Calculated properties

ferroferric oxide (Fe3O4) in Amm2, Ni incorporated on the Fe sublattice (NiFe) (site 1 of 2), substituted fraction x = 1/18; r²SCAN+rVV10; D(E) averaged from about 0.4 eV below to about 0.4 eV above E_F: 0.253 states/eV per atom; electron spin polarization in an energy window around E_F: -1.42 %; net spin magnetic moment per cell: 2.007 μ_B; largest local spin magnetic moment μ_spin: 3.909 μ_B
chalcopyrite silver indium telluride, Lu incorporated on the In sublattice (LuIn), substituted fraction x = 1/8; HSE06; substitution energy E_sub: -1.80 eV
Zr3AlS in Cmcm; PBEsol; D(E) averaged from about 0.4 eV below to about 0.4 eV above E_F: 0.696 states/eV per atom
RbTiSe2, (001) film, ~8 Å thick, indexed on the ordered crystal's axes, outermost Se replaced by Te; HISS; largest local spin magnetic moment μ_spin: 0.932 μ_B
HfTiV2O8, (100) film, ~10 Å thick, indexed on the ordered crystal's axes, outermost O replaced by S; HISS (remark: doubtful: this k-mesh is coarse for a metal); work function: 6.82 eV
Hf2TiSe6 in P-31m, sheet, 2L; HSE06+D3; conduction band minimum below the vacuum level: 5.07 eV
Ba3Sc2O7 in I4/mmm; MS1 (remark: doubtful: a missing or small moment may come from starting with too little spin, or none); D(E) averaged from about 0.4 eV below to about 0.4 eV above E_F: 0.933 states/eV per atom
BaSr2Au6 in P6/mmm; N12 (remark: doubtful); D(E) averaged from about 0.2 eV below to about 0.2 eV above E_F: 0.275 states/eV per atom
platinum digermanide (PtGe2), (110) film, ~11 Å thick, outermost Pt replaced by Ni; rev-vdW-DF2; work function: 4.81 eV
Sc4RuZn in P4/mmm, neutral antisite Ru on the Sc sublattice (RuSc) (4-fold site), 24-atom supercell; PBEsol (remark: doubtful: the moment doesn't fit the electron count, so bands are partly filled on this k-mesh); net spin magnetic moment per cell: 2.485 μ_B; largest local spin magnetic moment μ_spin: 0.382 μ_B
Sc5Bi in Cmmm; MGGAC; D(E) averaged from about 0.2 eV below to about 0.2 eV above E_F: 1.421 states/eV per atom
Sr2MgAg4Ga3 in P-4m2, neutral Ga vacancy (VGa) (4-fold site), relative to the pure elements, supercell of 30 atoms; HSE06 (remark: doubtful: it includes the strain energy of another functional's geometry); E_form: 1.26 eV
L21 NbRu2Al, Si incorporated on the Al sublattice (SiAl), substituted fraction x = 1/8; r²SCAN+rVV10+SOC; D(E) averaged from about 0.4 eV below to about 0.4 eV above E_F: 0.277 states/eV per atom
FePdSb4 in P2_1/c; MACE-MPA-0 (machine-learned potential); average volume per atom: 21.8 Å³ per atom
Nb3Au2 in I4/mmm, Lu incorporated on the Nb sublattice (LuNb) (next to 5 Au and 9 Nb), substituted fraction x = 1/15; HSEsol; D(E) averaged from about 0.4 eV below to about 0.4 eV above E_F: 0.513 states/eV per atom
MgLaNi2Si2(11-20) surface in P-3m1, film 4.1 angstroms in thickness; HSE06; work function: 3.56 eV